| Compound | Symmetry | Case | Theory | Remark | Surface energy γ [J m⁻²] |
|---|---|---|---|---|---|
| InAlPAs | No. 160 | (11-20) slab, 8.2 Å film | LDA | doubtful: it includes the strain energy of another functional's geometry | 0.78 |